Calculations on nitrogen substituting for oxygen together with added hydrogen near the amorphous Al2O3/amorphous InGaZnO4 interface (6.5 Å deep in a-InGaZnO4, measured from interface 1) with HSE06 (remark: one site in one model; the passivant doesn't stay bonded at the defect; includes a wider rearrangement of the stack; not checked against measurements) yield a binding energy (positive if bound) relative to interstitial H 4.7 Å into the amorphous InGaZnO4 (Fermi level at the CBM of amorphous InGaZnO4) of -0.03 eV.